DFT results

formula; space group; system; method; remark; result
the aqueous conversion of [TeCl2(OH)2(H2O)] (distorted square pyramidal, singlet) to [TeCl2(OH)2] (seesaw, singlet); -; balanced by liquid water; PBE0-D3(BJ)/SMD//B3LYP-D4 with no outer waters; not checked against measurements; standard Gibbs energy change at 25 °C -4.7 kJ mol⁻¹
InMe3 adsorbed on hydroxylated wurtzite ZnO(0001), with 5.6 bridging OH per nm²; -; coverage 0.92 per nm², reacted: split into InC2H6 (on O) and CH3 (on Zn), 1 In-C bond opened; r2SCAN+rVV10; "not checked against measurements; the slab has an unscreened polarization field; other products may be lower"; E_ads for reactive adsorption from the gas phase (negative if exothermic) -2.18 eV
H2 adsorbed on Si-terminated TaSi2(10-12); -; -; rev-vdW-DF2; this method missed its lab check on binding energies; "harmonic-oscillator adsorption free energy at 10 Pa, 200 °C 0.61 eV; harmonic-oscillator adsorption free energy at 10 Pa, 300 °C 0.74 eV; harmonic-oscillator adsorption free energy at 10 Pa, 400 °C 0.86 eV"
amorphous SiO2 with 4.1 OH per nm²; -; reaction O-H* + SiMe3(NEt2) → O-SiMe3* + HNEt2 (SiMe3(NEt2) = (diethylamino)trimethylsilane), 1.45 nm² cell; r2SCAN+rVV10; "one patch of a glass that a learned potential made; the reference surface relaxed to a lower form; the slab has a lower form"; "dTS(H–N) of the bond formed in the reaction 1.02 Å; dTS(Si–O) of the bond formed in the reaction 1.88 Å; O–H separation at the saddle point for the bond that breaks 2.32 Å; Si–N separation at the saddle point for the bond that breaks 2.14 Å; lower bound on the imaginary frequency of the transition state 64 cm-1; zero-point correction to the TS energy referenced to the separated reactants 0.15 eV"
Si-Si oxidation in the Si(SiH3)2(OH)-SiH3 silicon cluster model by H2O2(aq); -; 3 additional explicit water molecules, 1 M etchant, stepwise oxidation; ωB97M-V/SMD//B3LYP-D4; "this method missed its lab check; the change with temperature is unreliable"; "Gibbs energy of activation at 80 °C taken as the largest increase from the reactants or any preceding minimum 115.1 kJ mol⁻¹; log10(k_Eyring/s⁻¹) per bond at 80 °C with 1 mol/L etchant -4.2"
the reactant complex of the gas-phase reaction HfCl4 + SiH(NH2)3 → HfHCl3 + SiCl(NH2)3; -; "singlet; second reactant: a molecular model of a hydride on nitride; surface modeled: silicon nitride"; ωB97M-V//ωB97X-D3(BJ); not checked against measurements; ΔH(298 K) relative to separated reactants -153.1 kJ mol⁻¹
Sc–O bond cleavage in Sc(OH)2(H2O)-OSc(OH)2(H2O) (a cluster model of Sc2O3) by HF together with H3O⁺ in aqueous solution; -; route starting with metal binding of the new group, in 1 M pre-associated etchant with 3 extra explicit solvent waters; LC-ωPBE-D3(BJ)/SMD//B3LYP-D4; "this method missed its lab check; the change with temperature is unreliable; the metal has fewer neighbors than in many solids, so may react far more easily than its film; the metal may hold too few waters; ωB97M-V's barriers on metals are below measured ones; forms with a further bridge, which can be much lower, were left out"; common logarithm of the transition-state theory (TST) rate per bond per second with 1 molar pre-associated etchant at 80 °C 4.5
reaction Ir(hfac)* → Ir(CF3C(O)CC(CF3)O)* + H* on Ir(111); -; hfac: hexafluoroacetylacetonate; harmonic transition-state theory on optB88-vdW//rev-vdW-DF2; the same calculation in rev-vdW-DF2 missed its lab check on barriers; "log10(k1/s⁻¹), forward step, T = 200 °C -0.7; log10(k1/s⁻¹), forward step, T = 300 °C 1.6; log10(k1/s⁻¹), forward step, T = 400 °C 3.2; log10(k_rev/s⁻¹) at 300 °C, per site at unit coverages 2.4"
bare Mo(110) slab; -; "MoCl5 adsorbed on a full inhibitor layer of trichloro(propyl)silane (bound by Si(nPr)Cl3 → SiC3H7* + 3 Cl*; 2.0 per nm²), cell footprint 1.54 nm²"; r2SCAN+rVV10; the inhibitors move aside, over an unknown barrier; "shortest distance from the molecule's Cl to the surface's Mo 2.47 Å; height of the precursor Mo atom above the topmost heavy atom of the undisturbed layer -2.2 Å; sum of the Bader net atomic charges over the adsorbed molecule -1.33 e"
orthorhombic Hf0.5Zr0.5O2 between TiN(111) electrodes with 5.6 more O per nm²; -; "O atom (bonded to 3 Ti at 2.10 to 2.40 Å and 2 Zr at 2.17 to 2.32 Å; 2.9 Å from the defect's centre; 1.5 Å outside the electrode's outer plane that the polarization points away from) at F on O's site (1.3 Å outside the electrode's outer plane that the polarization points away from) in a stack"; PBEsol ΔSCF on r2SCAN geometries; "atoms' shifts narrowly missed their lab check; one small model of the interface; the oxide has a head-to-head domain wall; the shift's zero is unsure by a few tenths of an eV"; "core-level O 1s binding-energy shift (relative to the mean line 3 to 5.5 Å from the metal in the orthorhombic Hf0.5Zr0.5O2 without the defect) -0.30 eV; initial-state part of the O 1s shift (relative to the mean line 3 to 5.5 Å from the metal in the orthorhombic Hf0.5Zr0.5O2 without the defect) 0.21 eV; final-state (screening) part of the O 1s shift (relative to the mean line 3 to 5.5 Å from the metal in the orthorhombic Hf0.5Zr0.5O2 without the defect) -0.51 eV"
hexafluoroacetylacetone (enol) adsorbed on β-Si3N4(0001) with 6.0 NH2 and 6.0 NH per nm²; -; coverage 0.67 per nm², reacted: split into C5HO2F6 (unbound) and H (on N), 1 O-H bond opened; rev-vdW-DF2//r2SCAN+rVV10; "not checked against measurements; other products may be lower"; E_ads for reactive adsorption from the gas phase (negative if exothermic) -1.16 eV
the gas-phase reaction Sn(NH2)(NMe2)3 → Sn(NMe2)3 + NH2; -; -; ωB97M(2)//PBE0-D3(BJ); not checked against measurements; bond dissociation enthalpy at 298 K 299.8 kJ mol⁻¹
Cl-terminated Si(100)-(2×1) (one Cl per dimer atom); -; one impact of a neutral 5 eV H atom, incident along the normal, on a line that passes 1.91 Å from Si 1.2 Å below the top and 0.14 Å from Si 2.5 Å below the top, slab at 0 K, depths below the host's highest atom, negative above it; r2SCAN molecular dynamics; one trajectory, not a mean; "kinetic energy carried by the projectile 12.4 fs into the trajectory 5.40 eV; kinetic energy carried by the projectile 14.3 fs into the trajectory 5.19 eV; kinetic energy carried by the projectile 16.7 fs into the trajectory 0.06 eV; kinetic energy carried by the projectile 20.1 fs into the trajectory 4.75 eV; kinetic energy carried by the projectile 26.5 fs into the trajectory 4.14 eV; kinetic energy carried by the projectile 33.4 fs into the trajectory 3.86 eV"
AuAl2; Fm-3m; slip by 1/2[1-10] on (110), between atomic planes 2.13 Å apart; RPBE on r2SCAN geometries; not checked against measurements; unstable stacking energy, atoms relaxed only perpendicular to the fault plane 1117 mJ/m²
aqueous cleavage of the Si-O bond of Si(OSiH3)2(CH3)-OSiH3 (a cluster model of a low-k organosilicate) by water (helped by H2PO4⁻); -; 3 added explicit waters, c(etchant) = 1 mol/L, along the associative path; r2SCAN-D4/SMD//B3LYP-D4; "this method missed its lab check; in ωB97M-V/SMD it lies below a neighboring minimum, so is no barrier from that side"; relative Gibbs energy of TS2 (hydrogen transfer, 25 °C, separated reactants as zero) 65.8 kJ mol⁻¹
InAs (F-43m) with Se on 3.7% of the As sites (6.6×10²⁰ cm⁻³); -; periodic array of neutral dopants, at the undoped r2SCAN+rVV10 lattice, no spin-orbit coupling; DFT-r2SCAN; not checked against measurements; "rigid-band Fermi level above the CBM of the pristine host at the same electron density 1.344 eV; DOS at the Fermi level in the rigid-band approximation (undoped host, same electron density) 3.5e+21 per eV per cm³"
surface reaction SiH2OCH(CH2N(CH3)2)(CH3)(ads) → SiHOCH(CH2N(CH3)2)(CH3)(ads) + H(ads) on NiSi(111) (Ni/Si termination); -; -; harmonic transition-state theory on optB88-vdW//rev-vdW-DF2; "the same calculation in rev-vdW-DF2 missed its lab check on barriers; the barrier may be too low, as DFT didn't follow the whole path"; "log10(k1/s⁻¹), forward step, T = 200 °C 9.8; log10(k1/s⁻¹), forward step, T = 300 °C 10.4; log10(k1/s⁻¹), forward step, T = 400 °C 10.8"
a free-standing (001) film of 6 cation layers cut from tetragonal (P42/nmc) HfO2; -; indexed on a 3.6 × 3.6 × 5.2 Å cell, 1×2 cell, bare; r2SCAN+rVV10; "this method missed its lab check; it may have no barrier to the lower form; only metastable"; "interlayer relaxation between cation layers 1 and 2 relative to the bulk (numbered from the surface, averaged over both faces) 1.8 %; interlayer relaxation between cation layers 2 and 3 relative to the bulk (numbered from the surface, averaged over both faces) 1.0 %; interlayer relaxation between cation layers 3 and 4 relative to the bulk (numbered from the surface, averaged over both faces) 0.7 %"
reaction Al(CH3CH(CH2)CH3)2(acac)* → Al(CH3CH(CH2)CH3)2* + acac* on Al-terminated θ-CuAl2(001); -; acac: acetylacetonate; harmonic transition-state theory on RPBE//rev-vdW-DF2; "the surface itself rearranges; DFT didn't follow the whole path"; log10(k_rev/s⁻¹) at 300 °C, per site at unit coverages 2.2
the transition state of the gas-phase protolysis Ir(MeCp)(cod) + CH3OH → Ir(CH3O)(cod) + MeCpH; -; "singlet path; MeCpH: 1-methylcyclopentadiene, cod: 1,5-cyclooctadiene"; ωB97X-D3(BJ); -; "length of the forming H–C bond 1.27 Å; forming-bond H-C Mayer BO 0.61"
removal of one bromine atom from an isolated SbF2Br molecule to leave SbF2; -; -; B2GP-PLYP-D3(BJ)//ωB97X-D3(BJ); not checked against measurements; bond strength (BDE, 0 K) 3.01 eV
amorphous InGaZnO4 with a low mass density of 4.75 g cm⁻³; -; "In atom (bonded to 5 O and 1 H; to 6 O without the defect; 2.00 Å from the defect) at an O vacancy holding two H (charge 0; as two H on metals; the missing O was bonded to 2 In, 1 Ga and 1 Zn; nearest metals Zn at 2.0 Å, Ga at 2.4 Å, In at 2.5 Å, In at 2.5 Å and Ga at 3.3 Å)"; DFT-r2SCAN; "such values missed their lab check, which had only other elements; a learned potential made the glass"; "¹¹⁵In NQCC (C_Q) -184 MHz; quadrupole asymmetry parameter η 0.42"
Co at the Rh/β-Si3N4 coincidence phase boundary, (111) plane of Rh against (0001) plane of β-Si3N4; -; optimal segregation site, A = 1.56 nm² per solute, coincidence lattice of 25:3 surface meshes, azimuthal rotation 30°, Si3N4 strained by 2% and 2%; DFT-r2SCAN; an idealized interface, with no sites tried inside the Si3N4; "nearest Rh neighbor distance of the Co solute 2.64 Å; net Bader charge of the Co solute 0.53 e; Hirshfeld magnetic moment of the Co solute 2.20 μ_B; Voronoi volume of the Co solute 13.4 Å^3"
an isolated pair of neutral Mo and Pt atoms; -; lowest electronic state found, the interaction energy over the bare nuclei's repulsion; scalar-relativistic r2SCAN; "not checked against measurements; lacks spin-orbit coupling, which matters here"; "screening function at an interatomic distance of 1.1 Å 0.00348; screening function at an interatomic distance of 1.2 Å 0.00233; screening function at an interatomic distance of 1.3 Å 0.00153; screening function at an interatomic distance of 1.4 Å 0.000986; screening function at an interatomic distance of 1.5 Å 0.000609; screening function at an interatomic distance of 1.6 Å 0.000354"